First-principles data

Within r2SCAN ΔSCF on r2SCAN+rVV10 geometries, a surface N atom (bonded to H and Si, and to O of the adsorbate; 0.4 Å below the adsorbate-free surface's top heavy atom) beside reacted O3 (split into O (on N) and O2 (on Si)) on amorphous Si3N4 with surface densities of 4.3 F per nm² and 4.3 NH per nm² (coverage 0.86 per nm²) (remark: its lab check passed, but had no case like this; one small patch, and a learned potential made the glass; the surface is metastable, as it has a lower form; other products may be lower) is found to have a N 1s core ionization energy (relative to the vacuum level of the surface with no adsorbate, calibrated using one experimental peak) of 405.44 eV, a N 1s binding energy shift relative to the substrate peak of 2.62 eV, an initial-state contribution to the substrate-referenced nitrogen 1s binding-energy shift of 2.33 eV and a ΔBE_final(N 1s) vs. substrate peak of 0.29 eV.
An N atom (in C12H33HfN4; bonded to 2 C and Hf; one of 2 alike) of reacted Hf(NEtMe)4 (turned into C12H33HfN4 (with H from the slab, on Hf and O)) on hydroxylated monoclinic HfO2(-111), with 2.3 terminal OH, 2.3 bridging OH and 2.3 H2O per nm² (coverage 0.76 per nm²) was studied in r2SCAN ΔSCF on r2SCAN+rVV10 geometries (remark: its lab check passed, but had no case like this; other products may be lower), where its N 1s core ionization energy (relative to the vacuum level of the surface with no adsorbate, calibrated using one experimental peak) equals 402.31 eV.
Within PBEsol ΔSCF on r2SCAN+rVV10 geometries, an N atom (in C8H26HfN4; bonded to H, 2 C and Hf; donating an H bond to O; one of 2 alike) of reacted Hf(NMe2)4 (turned into C8H26HfN4 (with H2 from the slab, on O)) on (0001) face of AlN with three quarters of its outermost aluminum atoms bound to OH and the remainder to H2O (coverage 1.00 per nm²) (remark: its lab check passed, but had no case like this; the slab has an unscreened polarization field; the surface is metastable, as it has a lower form; the slab's own field lowers the top's lines by roughly 0.55 eV against the substrate's; other products may be lower) is found to have a N 1s core ionization energy (relative to the vacuum level of the surface with no adsorbate, calibrated using one experimental peak) of 405.19 eV and a N 1s binding energy shift relative to the substrate peak of 3.29 eV.
Within r2SCAN ΔSCF on r2SCAN+rVV10 geometries, a surface N atom (bonded to 3 Ti, and to Ti of the adsorbate; level with the adsorbate-free surface's top heavy atom) beside the adsorbed product of the step N-Ti(NEtMe)3* + NH3 → N-Ti(NH2)(NEtMe)2* + HNEtMe (earlier: Ti(NEtMe)4 binds at N-H and loses NEtMe as HNEtMe) on TiN(111) with a complete NH monolayer at the would-be N positions (coverage 1.08 per nm²) (remark: its lab check passed, but had no case like this; an idealized termination; the product may have lower forms) is found to have an EB(N 1s) (EF = 0, calibrated to one experimental line) of 395.92 eV, a N 1s binding energy shift relative to the substrate peak of -1.29 eV, an initial-state contribution to the substrate-referenced nitrogen 1s binding-energy shift of -1.25 eV and a ΔBE_final(N 1s) vs. substrate peak of -0.04 eV.
An N atom (in a molecule with no bond to the surface; bonded to 2 C) of intact adsorbed 1,2,4-triazole on silylated SiO2 (α-cristobalite, (101) face) with 2.4 –OSi(CH₃)₃ and 2.4 residual OH per nm² (coverage 0.61 per nm²) was studied in PBEsol ΔSCF on r2SCAN+rVV10 geometries (remark: its lab check passed, but had no case like this; one of several forms of this termination), where its N 1s core ionization energy (relative to the vacuum level of the surface with no adsorbate, calibrated using one experimental peak) equals 404.09 eV.
A surface N atom (bonded to 3 H and Ga; donating 2 H bonds to N, donating an H bond to O; 0.1 Å below the adsorbate-free surface's top heavy atom) beside reacted acetic acid (split into C2H3O2 (with no bond to the surface) and H (on N)) on (0001) face of GaN with three quarters of its outermost gallium atoms bound to NH2 and the remainder to NH3 (coverage 0.95 per nm²) was studied in r2SCAN ΔSCF on r2SCAN+rVV10 geometries (remark: its lab check passed, but had no case like this; the slab has an unscreened polarization field; the slab's own field lowers the top's lines by roughly 0.2 eV against the substrate's; other products may be lower), where its N 1s core ionization energy (relative to the vacuum level of the surface with no adsorbate, calibrated using one experimental peak) equals 403.40 eV, its N 1s binding energy shift relative to the substrate peak equals 2.46 eV and its initial-state contribution to the substrate-referenced nitrogen 1s binding-energy shift equals 0.92 eV.
Within RPBE ΔSCF on r2SCAN+rVV10 geometries, an N atom (in C2H6N; bonded to 2 C, and to 2 Ir of the surface) of the adsorbed product of the step Ti(NMe2)4 → Ti(NMe2)3* + NMe2* on clean Ir(111) (coverage 0.98 per nm²) (remark: its lab check passed, but had no case like this; the product may have lower forms) is found to have an EB(N 1s) (EF = 0, calibrated to one experimental line) of 398.72 eV.
An N atom (bonded to C and Ta) of intact adsorbed Ta(NtBu)(NEt2)3 on pristine α-Al2O3(0001) (coverage 0.73 per nm²) was studied in HSE06 ΔSCF on r2SCAN+rVV10 geometries (remark: its lab check passed, but had no case like this; partly dissociated, with a bond stretched by over 18%), where its N 1s core ionization energy (relative to the vacuum level of the surface with no adsorbate, calibrated using one experimental peak) equals 402.32 eV.
An N atom (bonded to H, C and Si; donating an H bond to O; one of 2 alike) of intact adsorbed SiH2(NHtBu)2 on O(2×2)/Ru(0001) surface with hcp-site O at 1/4 ML coverage (coverage 0.57 per nm²) was studied in PBEsol ΔSCF on r2SCAN+rVV10 geometries (remark: its lab check passed, but had no case like this; at best metastable, as a reacted form is lower), where its EB(N 1s) (EF = 0, calibrated to one experimental line) equals 397.86 eV.
Within PBEsol ΔSCF on r2SCAN+rVV10 geometries, an N atom (in C8H20N2OTa; bonded to C and Ta) of the adsorbed product of the step O-Ta(NtBu)(NEt2)2* + H2O → O-Ta(NtBu)(NEt2)(OH)* + HNEt2 (earlier: Ta(NtBu)(NEt2)3 binds at O-H and loses NEt2 as HNEt2) on amorphous Ta2O5 with 4.7 OH per nm² (coverage 0.79 per nm²) (remark: its lab check passed, but had no case like this; one small patch, and a learned potential made the glass; the surface is metastable, as it has a lower form; the product may have lower forms) is found to have a N 1s core ionization energy (relative to the vacuum level of the surface with no adsorbate, calibrated using one experimental peak) of 401.79 eV.
Within PBEsol ΔSCF on r2SCAN+rVV10 geometries, an N atom (in C6H18N3Ti; bonded to 2 C and Ti, and to Ga of the surface) of the adsorbed product of the step Ti(NMe2)4 → Ti(NMe2)3* + NMe2* on bare GaAs(110) (coverage 0.74 per nm²) (remark: its lab check passed, but had no case like this; the product may have lower forms) is found to have a N 1s core ionization energy (relative to the vacuum level of the surface with no adsorbate, calibrated using one experimental peak) of 403.85 eV.